First-principles data

H_i near the SiO2/GaN interface, both polar faces of GaN, a-SiO2/GaN(0001) (Ga face) interface 1, 1.8 Å into the a-SiO2, 1 O bonded at q = +1, 1 Si bonded at q = -1
functional: DFT-HSE06
remark: one site in one model; includes a wider rearrangement of the stack; its depth differs with its charge; this method missed its lab check
trap energy ET − EV for the +1/-1 transition, with respect to the GaN valence band: 2.53 eV
Ec − E(+1/-1), GaN: 0.69 eV
Et − Ev (+1/-1), a-SiO2: 3.57 eV
(+1/-1) charge transition level below the CBM of amorphous SiO2: 3.90 eV

an N dangling bond (backed by three Ga) with added F near the interface of HfO2 on GaN(0001), 1.2 Å into the GaN from interface 2, the N face, (000-1), of GaN against HfO2
functional: HISS
remark: one site in one model; a lower structure may be missing; the passivant also bonds to other atoms; the passivant doesn't stay bonded at the defect; the defect moves or rebonds away from this site; the same calculation in HSE06 missed its lab check
trap energy ET − EV for the 0/-1 transition, with respect to the GaN valence band: 0.49 eV

near-interface V_Ga at Al2SiO5/GaN(0001), 6.1 Å deep in GaN from interface 1, the Ga-polar (0001) face of GaN in contact with Al2SiO5, 4-fold N coordinated
functional: HISS
remark: one site in one model; the same calculation in HSE06 missed its lab check
trap energy ET − EV for the 0/-1 transition, with respect to the GaN valence band: 1.74 eV
trap energy ET − EV for the -1/-2 transition, with respect to the GaN valence band: 2.22 eV
trap energy ET − EV for the -2/-3 transition, with respect to the GaN valence band: 2.62 eV

fluorine on the nitrogen site near the interface of Si3N4 on polar-face GaN, in the GaN, 6.1 Å away from interface 1 with Si3N4, gallium face (0001)
functional: HISS
remark: one site in one model; a metastable level in HSE06; the same calculation in HSE06 missed its lab check
trap energy ET − EV for the +2/+1 transition, with respect to the GaN valence band: 3.34 eV
trap energy ET − EV for the +1/0 transition, with respect to the GaN valence band: 2.77 eV